First-principles data

compound	space group	case	functional	result
Al3As6Ga2In	P3m1	-	SOGGA11-X	calculated direct band gap 3.120 eV
Ga4PtSr2Zn3	P-4m2	-	WC	atomic volume 19.6 Å³ per atom
Mg4Sn3S7	Imm2	-	LDA	calculated direct band gap 0.623 eV
Hg2Cd5S4Se3	R3m	-	HSE06	calculated band gap 0.88 eV
Ag4BiPt4	I4/mmm	-	PET-OMat-S (machine-learned potential)	elastic stiffness coefficient c44 36.27 GPa; ν_H 0.385; longitudinal acoustic velocity (polycrystalline average) 3.347 km s⁻¹; transverse elastic wave velocity in the polycrystal 1.446 km s⁻¹; θ_D from elastic constants 186.8 K
Hf2N4TiZr	C2/m	-1.5% biaxial strain in the (100) plane	PET-MAD-S 1.6 (machine-learned potential)	atomic volume 11.1 Å³ per atom
Al4As4BP	Imm2	on the lattice of Ga4BPAs4	r2SCAN	calculated direct band gap 0.909 eV
GaMn2Ta	P4/mmm	+3.6% biaxial strain in the (001) plane	PBEsol	net magnetic moment μ 0.49 μ_B/atom
GeRu3Si2Ti3	P-6	-	PBEsol	atomic volume 14.1 Å³ per atom
BiHInRb	P3m1	-	r2SCAN	ρ_calc 5.457 g/cm³; ⟨d_NN⟩ 2.364 Å; lattice constant a 4.749 Å; c 6.392 Å
NiSi4Ta2Ti	Pmm2	-	HSE06	K_0 163 GPa
Ag3Ga4Pt	R3	-	r2SCAN	atomic volume 16.4 Å³ per atom